With PBEsol, we obtain for the (1 0 0) tetragonal TiHfSr2O6 surface [I4/m] (11.2 Å film) a mean nearest-neighbour distance of 2.041 Å, a film thickness (nucleus to nucleus) of 10.38 Å and a separation of the closest pair of atoms of 1.760 Å.